First-principles data

## c-In2O3, point defect Ag_In, charge +1, spin 1/2, on the In site with 6 O at a mean 2.18 Å, about Ci symmetry, nucleus: In with 6 O at 2.12 to 2.26 Å, 3.37 Å from the atom with the most spin, mean of 2 alike
HSE06 results
remark: the sign means little, as η is near 1
quadrupole coupling eQVzz/h of ¹¹⁵In: 90.7 MHz
field-gradient asymmetry η: 0.97